Cs2MnF5 in P4/mmm, no. 123, cadmium on the manganese site, 1/4 substitution by PBEsol (remark: not the ground state) → net spin moment of the cell 11 μB, largest spin moment on one atom 3.414 μB
Ca2Ni2Zn in Immm, (100) surface, 8.2 Å film by HSE06 → density of states within about 0.2 eV of the Fermi level 0.427 states/eV per atom